Computed values

| Formula | System | Method | Remark | C-H distance in the transition state (breaking bond) [Å] | Magnitude of the transition state's imaginary frequency (rigid slab) [cm-1] | Net Bader charge on the adsorbate in the transition state [e] | Zero-point correction to the forward barrier [eV] |
|---|---|---|---|---|---|---|---|
| reaction Rh(Me-amd)(CO)2* → Rh(CH3NC(CH3)NCH2)(CO)2* + H* on Rh(111) precovered with 11.4 Al per nm² | 1.57 nm² cell, Me-amd: N,N'-dimethylacetamidinate | rev-vdW-DF2 | the layer has a lower arrangement that the search missed; the surface itself rearranges; the search may have missed a lower arrangement of the layer | 1.67 | 592 | -3.28 | -0.15 |
| the reaction Ir(acac)(CO)2* → Ir(CH3C(O)CC(CH3)O)(CO)2* + H* on Ir(211) precovered with 2.2 B per nm² | 1.82 nm² cell, acac: acetylacetonate | rev-vdW-DF2 | - | 1.50 | 859 | -0.29 | -0.17 |
| reaction Ru(CH2CHCH2)2(cod)* → Ru(cyclo[CCH2CH2CHCHCH2CH2CH])(CH2CHCH2)2* + H* on Ru(0001) precovered with 7.5 NH per nm² | 1.59 nm² cell, cod: 1,5-cyclooctadiene | rev-vdW-DF2 | the layer has a lower arrangement that the search missed | 1.81 | 716 | -0.34 | -0.26 |